Simulation summary

r2SCAN+rVV10 predicts that the perovskite polymorph of BaTiO3 (fully strained (001)-oriented film on SrVO3, P4mm symmetry, pseudocubic axes a ≤ b) (remark: not checked against measurements) has a mean polar displacement of Ti along a of 0.000 Å, a mean polar displacement of Ti along b of 0.000 Å and a mean polar displacement of Ti along c of 0.318 Å.

DD-RSH-CAM gives Y on Zn's site in Zn2SnO4 (space group P4122) (on the 4c site with 4 O neighbours at a mean 1.99 Å) a distance from the Y atom to its nearest neighbour, O (charge +1) of 2.10 Å and a displacement of the Y atom from the lattice site (charge +1) of 0.02 Å.

ωB97M-V/C-PCM//B3LYP-D4 predicts that the oxidative attack of the HO2⁻ ion in water on the Si–Si bond of Si(OH)F-Si at a (100)-type edge of the hydrogen-terminated Si10 cage model of silicon (3 extra explicit H2O, [etchant] = 1 M, multistep oxidation pathway) (remark: this method missed its lab check; the change with temperature is unreliable; rough, as its top isn't a saddle) has a log10 of the Eyring rate per bond in s⁻¹ (80 °C, 1 mol/L of etchant) of 6.7.

PBE0-D3(BJ)//ωB97X-D3(BJ) gives the gas-phase dissociative electron attachment e⁻ + GeCl(NMe2)2 → Ge(NMe2)2 + Cl⁻ (remark: not checked against measurements) a thermochemical threshold energy at 0 K of -1.18 eV.

DFT-r2SCAN predicts that strontium-doped wurtzite ZnO (4.17% of cation sites) (zero stress, one Zn46Sr2O48 SQS supercell, coherent switching path through the planar layered-hexagonal structure) (remark: not checked against measurements) has a switching barrier of 126.5 meV per formula unit, an energy of the reversed state relative to the start, with the dopants left in place of 0.0 meV per formula unit and a spontaneous polarization (half the charge switched along c) of 82.6 μC/cm².

r2SCAN+rVV10 on rescaled rev-vdW-DF2 geometries gives substitutional O at a top-layer Si site of the Si-terminated PtSi(011) surface (off-site relaxation of O, indices for a cell with b < a < c) (remark: the same calculation in rev-vdW-DF2 missed its lab check on pure metals; a host atom moved far off its site; metastable, as the impurity lies lower away from the site) a substitution energy (O taken from gaseous H2O minus H2, Si returned to solid Si) of 1.30 eV and a segregation energy (from the like site 5.1 Å deep, negative if this site is favored) of -1.65 eV.

DFT-HSE06 gives a complex of an O self-interstitial and H at an interstitial site in baddeleyite (zirconium oxide) (lowest-energy configuration for each charge state) (remark: the pair may not be bound; not checked against measurements) a change in formation energy at a hydrostatic volume change of -1.5% (charge -3, Fermi level at the valence band top) of 167 meV, a change in formation energy at a hydrostatic volume change of +1.5% (charge -3, Fermi level at the valence band top) of -101 meV, a change in formation energy at -2% biaxial strain in the (001) plane (charge -3, Fermi level at the valence band top) of 393 meV, a change in formation energy at +2% biaxial strain in the (001) plane (charge -3, Fermi level at the valence band top) of -218 meV, a change in formation energy at -1% strain under uniaxial stress along [100] (charge -3, Fermi level at the valence band top) of 108 meV and a change in formation energy at +1% strain under uniaxial stress along [100] (charge -3, Fermi level at the valence band top) of -94 meV.

rev-vdW-DF2//r2SCAN+rVV10 gives the reaction Ga* + 3 F* + THF(g) → Ga vacancy + GaF3(THF)(g) at a top Ga atom (originally bonded to 3 F and 2 O) on fluorinated β-Ga2O3(010) with 11.6×10¹⁴ F/cm² (simulation cell with a 1.37 nm² cross-section parallel to the surface) (remark: not checked against measurements; the surface is metastable, as it has a lower form) an overall reaction energy per atom removed of 2.69 eV.

rev-vdW-DF2 on r2SCAN+rVV10 geometries gives one cesium atom on a suspended hexagonal BN single layer with a four-atom nanopore centred on a missing B site, its three neighbours also missing (remark: the same calculation in r2SCAN+rVV10 missed its lab check) a binding energy (at its deepest site, against the free atom, positive if bound) of 0.88 eV, an energy relative to the free atom (at the transition state for passing through) of 5.93 eV, an energy relative to an adatom on the pristine sheet (at its deepest site) of -0.58 eV and an energy relative to an adatom on the pristine sheet (at the transition state for passing through) of 6.23 eV.

harmonic transition-state theory on rev-vdW-DF2 predicts that the reaction CCO* → C2* + O* on Ru(0001) precovered with 13.8 O per nm² (1.02 nm² cell) (remark: this method missed its lab check on clean surfaces' barriers) has a log10 of the forward rate constant in s⁻¹ (200 °C) of -34.3, a log10 of the forward rate constant in s⁻¹ (300 °C) of -26.2, a log10 of the forward rate constant in s⁻¹ (400 °C) of -20.5 and a log10 of the backward rate constant in s⁻¹ (300 °C, per site at unit coverages) of 6.5.

ωB97M-V//r2SCAN+rVV10 gives the reaction Al(acac)2* + F* → Al vacancy + AlF(acac)2(g) at a top Al atom (originally bonded to 5 F) on 5-fold site of α-AlF3(01-12) (simulation cell with a 1.92 nm² cross-section parallel to the surface) (remark: not checked against measurements; a state may be metastable) a desorption energy of the etch product of 5.43 eV.

HSE06 on r2SCAN geometries gives an O atom (bonded to 3 In and 1 Ga; 3.02 Å from the defect) at an O vacancy holding one H (charge -1; as H on metal; the missing O was bonded to 3 In; nearest metals In at 1.8 Å, In at 1.9 Å, In at 2.1 Å, Ga at 3.5 Å and In at 3.7 Å) in amorphous In-Ga-Zn oxide (In:Ga:Zn = 3:1:1) (remark: such values missed their lab check; a learned potential made the glass; it may ionize in a larger cell; metals trap two of the electrons, and in HSE06 such forms are almost never as stable as charge +1) a quadrupole coupling C_Q of ¹⁷O of -2.99 MHz.

ωB97M-V//ωB97X-D3(BJ) gives the gas-phase dissociative ionization e⁻ + SiFI → SiI⁺ + F + 2 e⁻ (remark: not checked against measurements) a thermochemical threshold energy at 0 K of 13.30 eV.

DD-PBE0 + transition-state theory with r2SCAN prefactors gives interstitial H in non-crystalline Ga-Zn oxide of metal ratio Ga:Zn = 5:1 (simulation cell of 174 atoms, sample ID 5) (remark: a learned potential made the glass; the activation energy is too high, to judge by measurements) an activation energy of the defect's diffusivity (charge +1, 100 to 400 °C) of 1.11 eV and a log10 of the diffusivity's Arrhenius prefactor in cm²/s (charge +1, 100 to 400 °C) of -2.1.

HSE06 on r2SCAN geometries predicts that an O atom (bonded to 2 In and 1 Ga; 2.70 Å from the defect) at interstitial H (charge -1; as a hydroxyl; nearest metals In at 2.4 Å, In at 2.7 Å, In at 2.7 Å, In at 2.8 Å and In at 3.0 Å) in amorphous oxide of In and Ga in the atomic ratio 1:2 (remark: such values missed their lab check; a learned potential made the glass; it may ionize in a larger cell; metals trap two of the electrons, and in HSE06 such forms are almost never as stable as charge +1; includes a lasting rearrangement of the glass) has a quadrupole coupling C_Q of ¹⁷O of 5.44 MHz.

r2SCAN-D4/SMD//B3LYP-D4 with no outer waters predicts that the aqueous conversion of [Hf(C6H4O2)(OH)4]²⁻ (octahedral, singlet, ligand bound by 2 phenolic O) to [Hf(C6H4O2)(OH)4(H2O)]²⁻ (pentagonal bipyramidal, singlet, ligand bound by 2 phenolic O) (balanced by liquid water; ligand, in any protonation state: catecholate) (remark: not checked against measurements) has a standard Gibbs energy change at 25 °C of 27.1 kJ/mol.

DD-r2SCAN predicts that a P-for-O substitution in monoclinic hafnium dioxide (on O bonded to 3 Hf at 2.08 Å on average, magnetization 1 μB per cell at charge +2 and 0 μB per cell at charge +1, not the lowest-energy form at charge +1) (remark: it has rearranged away from the named sites; one charge is never the lowest (negative U); the host also self-traps holes; such values missed their lab check) has an emission width at 0 K (hole capture at charge +1) of 0.51 eV.

r2SCAN ΔSCF predicts that an N atom (bonded to 6 Ti at 2.04 to 2.10 Å; 3.0 Å from the defect's centre; 1.1 Å into the electrode from the electrode's outer plane that the polarization points towards) at O on N's site (1.1 Å into the electrode from the electrode's outer plane that the polarization points towards) in a stack of TiN(111)/Hf0.5Zr0.5O2 (orthorhombic)/TiN(111) + 5.6 O/nm² (remark: atoms' shifts narrowly missed their lab check; one small model of the interface; the oxide has a head-to-head domain wall) has a core-level N 1s binding energy (from the Fermi level, calibrated to one measured line) of 397.81 eV and a core-level N 1s binding-energy shift (relative to the mean line inside the electrode without the defect) of 0.84 eV.

r2SCAN ΔSCF on r2SCAN+rVV10 geometries predicts that an I atom (bonded to Hf; one of 4 alike) of intact adsorbed HfI4 on dried a-SiO2 slab with a free OH coverage of 1.4 nm⁻² and strained Si exposed at the surface (areal coverage of 0.69 per square nanometer) (remark: its lab check passed, but had no case like this; one small patch, and a learned potential made the glass; the surface is metastable, as it has a lower form; at best metastable, as a reacted form is lower) has a core-level I 3d5/2 binding energy (from the vacuum level of the adsorbate-free surface, calibrated to one measured line) of 625.15 eV.

r2SCAN with HSE06 band edges gives Mo at an interstitial site in zinc blende boron phosphide (space group F-43m) (remark: a lower state may be missing; a charge may not be stable) a highest stable charge of 2 e.

r2SCAN+rVV10 gives the reaction Al-O + NH3 → Al-NH2 + H-O of one molecule with one Al-O bond in amorphous HfAl2O5 (at one 1.85 Å bond picked as typical, with the attacked Al bonded to 5 O, and the leaving O to 3 Al at angles of 100° and 131° to the bond) (remark: a learned potential made the glass; other bonds change too; rough, as the saddle's unstable mode wasn't resolved) a zero-point correction to the transition-state energy (relative to the free gas and the empty glass) of 0.12 eV.

DFT-r2SCAN gives an In atom (bonded to 5 O; 2.90 Å from the defect) at interstitial H (charge +1; as a hydroxyl; nearest metals Zn at 2.3 Å, In at 2.5 Å, Zn at 2.8 Å, In at 2.9 Å and Zn at 3.1 Å) in melt-quenched amorphous InGaZnO4 (quench rate 270 K/ps) (remark: such values missed their lab check, which had only other elements; a learned potential made the glass) a quadrupole coupling C_Q of ¹¹⁵In of -221 MHz and a field-gradient asymmetry η of 0.30.

binary-encounter-Bethe (BEB) theory on Hartree-Fock orbitals with an ωB97M-V threshold predicts that gaseous GaS (name: gallium monosulfide) (remark: not checked against measurements) has a peak total electron-impact ionization cross section of 7.55 Å² and an electron energy at the peak of the ionization cross section of 57 eV.

DFT-HSE06 predicts that Se-substitutional Mn in freestanding ML 2H-WSe2 (remark: a hybrid suits the metal reservoir poorly; a lower bound, as the guest's own compounds aren't counted; not checked against measurements) has a formation energy when neutral (W-rich, with Mn from α-Mn) of 1.72 eV and a formation energy when neutral (Se-rich, with Mn from α-Mn) of 2.69 eV.